{"compound": "orthorhombic SbCl₃", "space_group": "Pnma", "method": "r2SCAN+rVV10", "mean Bader charge (Sb) [e]": 1.68, "mean Bader charge (Cl) [e]": -0.56}
{"compound": "La2Co3IrP4", "space_group": "P-4m2", "method": "DFT (r2SCAN)", "mean Bader charge (La) [e]": 1.55, "mean Bader charge (Co) [e]": 0.04, "mean Bader charge (Ir) [e]": -0.65, "mean Bader charge (P) [e]": -0.64}
{"compound": "orthorhombic BaIrAl₃", "space_group": "Imma", "method": "DFT (r2SCAN)", "mean Bader charge (Ba) [e]": 1.14, "mean Bader charge (Ir) [e]": -5.01, "mean Bader charge (Al) [e]": 1.29}
{"compound": "orthorhombic Fe₈Ge₂B₃", "space_group": "Pmmn", "method": "DFT (r2SCAN)", "mean Bader charge (Fe) [e]": 0.35, "mean Bader charge (Ge) [e]": -0.44, "mean Bader charge (B) [e]": -0.63}
{"compound": "triclinic RbPaCl₁₄", "space_group": "P1", "method": "r2SCAN+rVV10", "mean Bader charge (Rb) [e]": 0.89, "mean Bader charge (Pa) [e]": 2.66, "mean Bader charge (Cl) [e]": -0.25}
{"compound": "orthorhombic LaCuSnSeS₂", "space_group": "Cmcm", "method": "DFT (r2SCAN)", "mean Bader charge (La) [e]": 1.85, "mean Bader charge (Cu) [e]": 0.35, "mean Bader charge (Sn) [e]": 1.09, "mean Bader charge (Se) [e]": -1.04, "mean Bader charge (S) [e]": -1.13}
{"compound": "rhombohedral Ni₄As₃SeS₄", "space_group": "R3", "method": "DFT (r2SCAN)", "mean Bader charge (Ni) [e]": 0.47, "mean Bader charge (As) [e]": 0.22, "mean Bader charge (Se) [e]": -0.14, "mean Bader charge (S) [e]": -0.60}
{"compound": "orthorhombic La₄GaBiO", "space_group": "Cmcm", "method": "r2SCAN+rVV10", "mean Bader charge (La) [e]": 1.26, "mean Bader charge (Ga) [e]": -1.83, "mean Bader charge (Bi) [e]": -1.77, "mean Bader charge (O) [e]": -1.43}
{"compound": "tetragonal HfZr₂TiN", "space_group": "P4/mmm", "method": "DFT (r2SCAN)", "mean Bader charge (Hf) [e]": -0.48, "mean Bader charge (Zr) [e]": 0.83, "mean Bader charge (Ti) [e]": 0.82, "mean Bader charge (N) [e]": -1.99}
{"compound": "Sc4MgPdAl2", "space_group": "R-3m", "method": "DFT (r2SCAN)", "mean Bader charge (Sc) [e]": 1.37, "mean Bader charge (Mg) [e]": 1.26, "mean Bader charge (Pd) [e]": -2.00, "mean Bader charge (Al) [e]": -2.37}
{"compound": "orthorhombic WMo₂", "space_group": "Cmmm", "method": "DFT (r2SCAN)", "mean Bader charge (W) [e]": -0.10, "mean Bader charge (Mo) [e]": 0.05}
{"compound": "tetragonal Pd₅AuBi", "space_group": "P4/mmm", "method": "DFT (r2SCAN)", "mean Bader charge (Pd) [e]": -0.10, "mean Bader charge (Au) [e]": -0.17, "mean Bader charge (Bi) [e]": 0.65}
{"compound": "orthorhombic C₁₂H₁₂NaO₁₂Sm", "space_group": "C222₁", "method": "r2SCAN+rVV10", "mean Bader charge (Na) [e]": 0.91, "mean Bader charge (Sm) [e]": 2.31, "mean Bader charge (H) [e]": 0.36, "mean Bader charge (C) [e]": 0.64, "mean Bader charge (O) [e]": -1.27}
{"compound": "BaAgIn", "space_group": "Pnma", "method": "DFT (r2SCAN)", "mean Bader charge (Ba) [e]": 1.17, "mean Bader charge (Ag) [e]": -0.81, "mean Bader charge (In) [e]": -0.36}
{"compound": "tetragonal PdAl₅", "space_group": "I4/mcm", "method": "DFT (r2SCAN)", "mean Bader charge (Pd) [e]": -4.01, "mean Bader charge (Al) [e]": 0.80}
{"compound": "rhombohedral Sr₂Ag₅Zn₁₂", "space_group": "R3̄m", "method": "DFT (r2SCAN)", "mean Bader charge (Sr) [e]": 1.35, "mean Bader charge (Ag) [e]": -0.36, "mean Bader charge (Zn) [e]": -0.07}
{"compound": "rhombohedral ScGa(BO₃)₂", "space_group": "R3̄", "method": "DFT (r2SCAN)", "mean Bader charge (Sc) [e]": 2.19, "mean Bader charge (Ga) [e]": 2.07, "mean Bader charge (B) [e]": 2.42, "mean Bader charge (O) [e]": -1.52}
{"compound": "GaSCl", "space_group": "Pmn21", "method": "r2SCAN+rVV10", "mean Bader charge (Ga) [e]": 1.41, "mean Bader charge (S) [e]": -0.85, "mean Bader charge (Cl) [e]": -0.56}
{"compound": "monoclinic CeRuSn", "space_group": "C2/m", "method": "DFT (r2SCAN)", "mean Bader charge (Ce) [e]": 1.21, "mean Bader charge (Ru) [e]": -0.94, "mean Bader charge (Sn) [e]": -0.27}
{"compound": "orthorhombic Sr₃Cu₃Zn₂", "space_group": "Cmcm", "method": "DFT (r2SCAN)", "mean Bader charge (Sr) [e]": 1.30, "mean Bader charge (Cu) [e]": -0.89, "mean Bader charge (Zn) [e]": -0.62}
{"compound": "trigonal NaCaAcBr₆", "space_group": "P3̄1c", "method": "r2SCAN+rVV10", "mean Bader charge (Na) [e]": 0.89, "mean Bader charge (Ca) [e]": 1.56, "mean Bader charge (Ac) [e]": 2.18, "mean Bader charge (Br) [e]": -0.77}
{"compound": "tetragonal Nb₃Pd₂Cu", "space_group": "P4/mmm", "method": "DFT (r2SCAN)", "mean Bader charge (Nb) [e]": 0.82, "mean Bader charge (Pd) [e]": -0.89, "mean Bader charge (Cu) [e]": -0.70}
{"compound": "C10H16FeN6O2", "space_group": "Cc", "method": "r2SCAN+rVV10", "mean Bader charge (Fe) [e]": 1.05, "mean Bader charge (C) [e]": 0.44, "mean Bader charge (O) [e]": -0.54, "mean Bader charge (N) [e]": -0.93, "mean Bader charge (H) [e]": 0.08}
{"compound": "orthorhombic Ca₃AuGa₂", "space_group": "Cmmm", "method": "DFT (r2SCAN)", "mean Bader charge (Ca) [e]": 1.33, "mean Bader charge (Au) [e]": -1.57, "mean Bader charge (Ga) [e]": -1.22}
{"compound": "orthorhombic KNa₂GaO₃", "space_group": "Pnma", "method": "DFT (r2SCAN)", "mean Bader charge (K) [e]": 0.81, "mean Bader charge (Na) [e]": 0.86, "mean Bader charge (Ga) [e]": 1.83, "mean Bader charge (O) [e]": -1.45}
{"compound": "monoclinic SrZrSiO₅", "space_group": "C2/c", "method": "DFT (r2SCAN)", "mean Bader charge (Sr) [e]": 1.66, "mean Bader charge (Zr) [e]": 2.72, "mean Bader charge (Si) [e]": 3.31, "mean Bader charge (O) [e]": -1.54}
{"compound": "ZnTe", "space_group": "R-3m", "method": "r2SCAN+rVV10", "mean Bader charge (Zn) [e]": 0.58, "mean Bader charge (Te) [e]": -0.58}
{"compound": "orthorhombic CsPbNpO₆", "space_group": "Imma", "method": "DFT (r2SCAN)", "mean Bader charge (Cs) [e]": 0.92, "mean Bader charge (Pb) [e]": 2.19, "mean Bader charge (Np) [e]": 2.96, "mean Bader charge (O) [e]": -1.01}
{"compound": "orthorhombic LiSn₃Cl₇", "space_group": "C222₁", "method": "r2SCAN+rVV10", "mean Bader charge (Li) [e]": 0.91, "mean Bader charge (Sn) [e]": 1.34, "mean Bader charge (Cl) [e]": -0.71}
{"compound": "TbRu2Ge2", "space_group": "I4/mmm", "method": "DFT (r2SCAN)", "mean Bader charge (Tb) [e]": 1.70, "mean Bader charge (Ru) [e]": -0.65, "mean Bader charge (Ge) [e]": -0.20}
{"compound": "hexagonal Ba₂Sr₃Al₅Sn", "space_group": "P6̄m2", "method": "DFT (r2SCAN)", "mean Bader charge (Ba) [e]": 0.99, "mean Bader charge (Sr) [e]": 1.27, "mean Bader charge (Al) [e]": -0.70, "mean Bader charge (Sn) [e]": -2.32}
{"compound": "Ba3HfP3", "space_group": "P21/c", "method": "r2SCAN+rVV10", "mean Bader charge (Ba) [e]": 1.29, "mean Bader charge (Hf) [e]": 1.59, "mean Bader charge (P) [e]": -1.82}